DFT results

[DFT (r2SCAN)] trigonal barium magnesium chloride BaMg₂Cl₆ [P3̄1m]: E_form = -2.4 eV/atom